Simulation summary

Formula, Symmetry, Case, Theory, Remark, Result
Lu2AlSi2, Immm, "r2SCAN structure, axes a < b < c", HSE06 + Boltzmann transport with a constant mean free path, the same calculation in r2SCAN missed its lab check; so anisotropic that a polycrystal's value can lie far from the mean, "295 K Hall concentration (unsigned, from the mean Hall coefficient) 1.52 ×10²² cm⁻³; Hall mobility per nm of mean free path at 295 K 2.66 cm²/(V s)"
Mo3Al, Pm-3n, "free-standing 0.68 nm thick (100) film, 5 atomic layers, both faces Al/Mo-terminated, 300 K, current along the more conductive in-plane <100> axis", RPBE on rescaled r2SCAN geometries, not checked against measurements; functionals differ widely on its moments, Sharvin conductance per unit width with E_F shifted by -0.2 eV 8.42 G₀/nm; Sharvin conductance per unit width with E_F shifted by -0.1 eV 7.71 G₀/nm; Sharvin conductance per unit width with E_F shifted by +0.1 eV 7.70 G₀/nm; Sharvin conductance per unit width with E_F shifted by +0.2 eV 7.87 G₀/nm
otherwise unpassivated Si(001)-2×1 surface, -, "band of the Ge-Cl stretch of Cl bonded to Ge (one mode per cell) at the reacting site before the step H* + Cl* → HCl(g) (at neighbouring atoms of two dimers in one row (Si-H and Ge-Cl)), 2.4 nm² cell", DFT-PBEsol, not checked against measurements, IR band intensity per simulation cell (electric field along the surface normal) 18 km/mol
the gas-phase dissociative electron attachment e⁻ + Te(OMe)2 → Te(OMe)⁻ + OCH3, -, -, PBE0-D3(BJ)//ωB97X-D3(BJ), not checked against measurements, thermochemical onset at 0 K 0.36 eV
Ru, P63/mmc, "interstitial Cl at the basal ⟨a⟩ edge dislocation, Burgers vector 1/3⟨11-20⟩, line along ⟨1-100⟩, glide plane (0001), one defect per 9.3 Å of line", DFT-PBEsol, -, shortest interatomic distance to Cl at the core 2.23 Å; Löwdin charge on Cl at the dislocation core 0.26 e; core-centre distance of the minimum-energy site 2.3 Å; Voronoi excess volume of its most favourable core site before segregation 7.3 %
amorphous 4:1:1 indium-gallium-zinc oxide, -, "O atom (neighbours In at 2.03 Å (which has 5 O), In at 2.09 Å (5 O), In at 2.19 Å (6 O); 2.68 Å from the defect) at an O vacancy (charge +2; the missing O was bonded to 3 In and 1 Ga; nearest metals Ga at 2.1 Å, In at 2.5 Å, In at 2.5 Å, In at 2.6 Å and Zn at 2.8 Å)", HSE06 ΔSCF on r2SCAN geometries, "not checked against measurements; a learned potential made the glass; without the cell's charged background, about 0.2 eV higher per unit of positive charge", O 1s core-level binding energy shift relative to the O average in the defect-free film -0.12 eV
an O vacancy with added 2 H near the interface of amorphous Al2O3 on amorphous InGaZn4O7, -, 0.1 Å into the amorphous Al2O3 from interface 1, HISS, one site in one model; a nearby site is lower; a lower state of another sort isn't counted; a lower structure may be missing; not checked against measurements, "E_B (positive = exothermic binding) from 2 atomic H, same charge +2 on both sides of the reaction 5.62 eV"
gaseous InH3(AsH3), -, name: (arsine)trihydridoindium, binary-encounter-Bethe (BEB) theory on Hartree-Fock orbitals with an ωB97M-V threshold, not checked against measurements, total electron ionization (EI) cross-section maximum 10.5 Å²; electron energy at the peak of the ionisation cross section 64 eV
W(110)/a-Al₂O₃/W(110) stack with 6.2 extra O atoms per nm², -, added O atom (bonded to 6 W at 1.95 to 2.63 Å; 3.3 Å into the electrode from the electrode's outer plane) at interstitial O (3.3 Å into the electrode from the electrode's outer plane) in a stack, LAK ΔSCF on r2SCAN geometries, "atoms' shifts narrowly missed their lab check; one small model of the interface; the stack has a lower, rebuilt form", "O 1s BE (vs. E_F, calibrated to one measured line) 531.91 eV"
the gas-phase reaction SnEt → Sn + Et, -, -, a collision-limit estimate on ωB97M-V//PBE0-D3(BJ), not checked against measurements; spin-orbit coupling is treated only roughly, upper bound on log10(k∞/s⁻¹) at 200 °C -3.3; upper bound on log10(k∞/s⁻¹) at 300 °C 0.0; upper bound on log10(k∞/s⁻¹) at 400 °C 2.4
TiSi₂, Fddd, "suspended (001)-oriented film, 0.64 nm in thickness,, with a the shortest axis and c the longest, 3 atomic layers, with 5.1 F atoms/nm² adsorbed in an ordered layer on the top face", DFT-r2SCAN, "this method missed its lab check on elements' work functions; magnetic here, unlike the bulk, perhaps spuriously", average work function of the top and bottom surfaces 4.93 eV
1L-HfSe₂ on polar 1L-CuInP₂Se₆, -, "√3×√3 on 1×1 cells, rotated by 30°, the polar layer strained to fit, the polar layer's dipole away from HfSe2, which lies on its side without the Cu", optB86b-vdW, not checked against measurements, energy of the valence band top measured from the vacuum level above -5.636 eV; vacuum-aligned CBM (top-side vacuum reference) -5.152 eV
bare amorphous Al₂O₃ substrate, -, "reaction SiMe3(NMe2) → SiC4H12N* + CH3* (SiMe3(NMe2) = (dimethylamino)trimethylsilane), 1.11 nm² cell, gas at 10 Pa", transition-state theory on ωB97M-V//r2SCAN+rVV10, r2SCAN+rVV10 missed its lab check on sticking probabilities; one patch of a glass that a learned potential made; with estimated vibrations, "Arrhenius E_a of the reaction from the adsorbed state at 250 °C 0.95 eV; lg(k/s⁻¹) for the reaction starting from the adsorbed state, 250 °C 2.9; decadic logarithm of the reverse reaction rate constant, k in s⁻¹, at 250 °C -4.9; lg of the reactive collision probability at the surface at 250 °C 0.0"
m-phase HfO₂(001) contacted on both sides by TaN(001), -, N atom (bonded to 5 Ta at 2.12 to 2.32 Å; in the electrode's outer plane) in a stack, PBEsol ΔSCF on r2SCAN geometries, "atoms' shifts narrowly missed their lab check; one small model of the interface; the stack has a lower, rebuilt form", "N 1s BE (vs. E_F, calibrated to one measured line) 398.01 eV; N 1s CLS vs. mean BE inside the electrode 0.00 eV; ΔE_B(N 1s, initial state) relative to the electrode interior mean 0.04 eV; screening part of the N 1s XPS chemical shift, measured from the mean peak position inside the electrode -0.04 eV"
gas-phase dissociation GaMePh → GaMe + Ph, -, -, PBE0-D3(BJ)//ωB97X-D3(BJ), not checked against measurements, bond cleavage energy at 0 K 1.88 eV
SOCl₂ → SOCl + Cl (gas phase), -, -, ωB97M-V//ωB97X-D3(BJ), not checked against measurements, bond cleavage energy at 0 K 2.17 eV